Calculated properties

PBE predicts that Ge1 Hg1 Mn2 (No. 47) has a unit-cell parameter a of 2.885 angstrom, a b lattice parameter of 3.417 angstrom, a unit-cell parameter c of 6.413 angstrom, a density of 10.06 g/cm3 and a nearest-neighbor distance averaged over all atoms of 2.680 angstrom.
PBE gives a sheet of HgSiCSe (+6% biaxial strain in its plane) (remark: doubtful) a work function of 4.43 eV.
PBEsol predicts that B2 NiAl (+1.2% [001] uniaxial strain) (remark: without LO-TO splitting) has a maximum zone-center phonon frequency (no LO-TO splitting) of 303 cm^-1.
r²SCAN gives hcp Sn (P63/mmc) (remark: without LO-TO splitting) a maximum zone-center phonon frequency (no LO-TO splitting) of 96 cm^-1. As measured, Sn (β-Sn, I41/amd) has a highest zone-centre phonon of 132.5 cm⁻¹ (Γ5 mode, neutron scattering).